Calculated properties

clean TiN(100), C atom (bonded to 3 H and C; one of 2 alike) of intact adsorbed AlMe2(OiPr), coverage 0.86 per nm² / r2SCAN ΔSCF on r2SCAN+rVV10 geometries (remark: not checked against measurements) / initial-state part of the C 1s shift (relative to C bonded to 3 H and C in gaseous AlMe2(OiPr), after adding the adsorbate-free surface's work function) 0.35 eV
(0001) face of ruthenium with 25% of its hcp hollows filled by oxygen in a 2×2 superstructure, C atom (in CH3Al; bonded to 3 H and Al) of reacted AlHMe2 (split into CH4Al (on O and Ru) and CH3 (on Ru)), coverage 0.99 per nm² / r2SCAN ΔSCF on r2SCAN+rVV10 geometries (remark: not checked against measurements; other products may be lower) / initial-state part of the C 1s shift (relative to C bonded to 3 H and Al in gaseous AlHMe2, after adding the adsorbate-free surface's work function) 1.04 eV